{"formula": "hydroxylated monoclinic HfO2(-111), with 2.3 terminal OH and 2.3 bridging OH per nm²", "case": "adsorbed product of the step O-H* + RuCp2 → O-Ru(C5H5)* + CpH, coverage 0.76 per nm²", "xc": "r2SCAN on r2SCAN+rVV10 geometries", "remark": "the product may have lower forms", "ΔE_vac (adsorbate-covered minus adsorbate-free surface) [eV]": -0.37}
{"formula": "CoSi", "sg": "P213", "case": "C_i defect", "xc": "LAK + defect scattering theory", "remark": "not checked against measurements; only the initial slope, as a whole at.% may add far less; may not be converged with the cell's size", "dilute-limit defect resistivity per at.% [μΩ cm per at.%]": 425}
{"formula": "β-Si3N4(0001) with 6.0 NH2 and 6.0 NH per nm²", "case": "reaction N-SiH2Cl* + H → N-SiHCl* + H2 (hydrogen abstraction by a radical; following N-H* + SiH2Cl2 → N-SiH2Cl* + HCl; the grafted Si is bonded to one NH of the surface), 1.50 nm² cell", "xc": "r2SCAN+rVV10", "qB(reacting Si, TS) [e]": 2.92}
{"formula": "InGaZnO4 in the amorphous phase", "case": "Zn atom (neighbours O at 1.95, 2.00, 2.00 and 2.08 Å; nearest metal In at 2.97 Å; 2.24 Å from the defect) at an O vacancy (charge +1; the missing O was bonded to 2 In, 1 Ga and 1 Zn; nearest metals Zn at 2.2 Å, In at 2.3 Å, In at 2.3 Å, Ga at 2.5 Å and Zn at 3.3 Å)", "xc": "HSE06 on r2SCAN geometries", "remark": "not checked against measurements; a learned potential made the glass; the structure isn't a minimum in HSE06; it may ionize in a larger cell; the isotropic part lacks core polarization; this form is never the stable one in HSE06", "⁶⁷Zn isotropic hf coupling [MHz]": 30.3, "⁶⁷Zn hyperfine principal value (smallest in magnitude) [MHz]": 26.3, "intermediate-magnitude principal value of the ⁶⁷Zn hyperfine tensor [MHz]": 27.7, "largest-magnitude principal value of the ⁶⁷Zn hyperfine tensor [MHz]": 37.0}
{"formula": "amorphous mixed oxide of indium, gallium and zinc in the atomic proportions 5:1:6", "case": "In atom (neighbours O at 2.09, 2.24, 2.26, 2.31 and 2.36 Å; nearest metal In at 3.26 Å; 2.0 Å from the defect) with the most spin in its sphere at an O vacancy (charge +1; the missing O was bonded to 2 In and 2 Zn; nearest metals In at 2.0 Å, Zn at 2.0 Å, In at 2.5 Å, Zn at 2.7 Å and Zn at 3.1 Å)", "xc": "r2SCAN", "remark": "not checked against measurements; a learned potential made the glass; it may ionize in a larger cell; this method's Ga and In couplings were 30 to 70% too small in two measured radicals; the isotropic part lacks core polarization; this form is never the stable one in HSE06", "¹¹⁵In hyperfine tensor average (Axx + Ayy + Azz)/3 [MHz]": 2900, "smallest-magnitude principal value of the ¹¹⁵In hyperfine tensor [MHz]": 2854, "¹¹⁵In HFCC (intermediate-magnitude principal component) [MHz]": 2855, "largest-magnitude principal value of the ¹¹⁵In hyperfine tensor [MHz]": 2990}
{"formula": "H-terminated Si(110) (one H per top-layer Si atom)", "case": "reaction Si-H* + SiH3Me → Si-SiH2Me* + H2 (SiH3Me = methylsilane), 1.25 nm² of surface per supercell", "xc": "rev-vdW-DF2//r2SCAN+rVV10", "remark": "r2SCAN+rVV10 missed its lab check on barriers; a lower path may exist", "activation barrier relative to the adsorbed state [eV]": 2.40, "apparent activation energy relative to the separated reactants [eV]": 2.19}
{"formula": "gas-phase electron-impact dissociative ionization CoO(OH)2 + e⁻ → O⁺ + Co(OH)2 + 2e⁻", "xc": "ωB97M-V//ωB97X-D3(BJ)", "remark": "not checked against measurements; unsure, as CCSD(T) disagrees", "thermodynamic threshold energy at 0 K [eV]": 15.71}
{"formula": "reaction of the silicon oxynitride model cluster Si(OSiH3)2(NH2)-OSiH3 with HF and H3O⁺ in water to break the Si–O bond", "case": "associative route in 1 M pre-associated etchant with 3 extra explicit solvent waters", "xc": "LC-ωPBE-D3(BJ)/SMD//B3LYP-D4", "remark": "this method missed its lab check", "fourth transition-state free energy with respect to infinitely separated reactants (silicon–oxygen bond cleavage, 25 °C) [kJ/mol]": -8.6, "G_rel of the product complex (25 °C, reference: infinitely separated reactants) [kJ/mol]": -28.9}
{"formula": "an isolated pair of neutral Ne and I atoms", "case": "lowest electronic state found, classical scattering by the repulsive part of the potential, Ne striking I at rest, by laboratory energy", "xc": "scalar-relativistic r2SCAN", "remark": "not checked against measurements", "Sn(E = 116 eV) [eV Å²]": 95.9, "Sn(E = 348 eV) [eV Å²]": 175, "Sn(E = 1159 eV) [eV Å²]": 287, "Sn(E = 3477 eV) [eV Å²]": 402}
{"formula": "gas-phase dissociative ionization e⁻ + Hf(tBu)(OMe)3 → Hf(OMe)3 + tBu⁺ + 2 e⁻", "xc": "ωB97M-V//ωB97X-D3(BJ)", "remark": "not checked against measurements", "thermodynamic threshold energy at 0 K [eV]": 9.56}
{"formula": "OH-terminated amorphous SiO2 (4.1 OH nm⁻²)", "case": "reaction Mo(CO)6 → Mo(CO)5* + CO, 1.45 nm² of surface per supercell", "xc": "ωB97M-V//r2SCAN+rVV10", "remark": "not checked against measurements; one patch of a glass that a learned potential made; the slab has a lower form", "energy of the adsorbed products relative to the separated reactants [eV]": -0.06, "reaction energy between isolated reactants and isolated products [eV]": 0.05, "by-product desorption energy [eV]": 0.11}
{"formula": "dissociative electron attachment to gas-phase CHBr3 yielding CHBr2⁻ + Br", "xc": "ωB97M-V//ωB97X-D3(BJ)", "remark": "not checked against measurements", "thermodynamic threshold energy at 0 K [eV]": 0.80}